Simulation summary

formula, space group, system, method, remark, result
delafossite YCuO2, "R-3m, #166", "W substitutional on Cu, 1 in 13", r2SCAN+D3(BJ), -, total magnetic moment per cell 1 μB; highest spin moment of any atom 0.311 μB
Cu2 K1 Nb1 Se4, "Pm, #6", "As substitutional on Se (next to 1 Cu and 1 Nb), 1 in 16", r2SCAN, -, total magnetic moment per cell 1 μB; highest spin moment of any atom 0.274 μB
Cr1 Rh7, "Fm-3m, #225", "Mo substitutional on Cr, 1 in 4", PBEsol, doubtful, total magnetic moment per cell 5.636 μB
double perovskite Cs2AgAuCl6, "I4/mmm, #139", "Te substitutional on Cl (next to 1 Ag), 1 in 24", PBEsol, -, total magnetic moment per cell 1 μB; highest spin moment of any atom 0.458 μB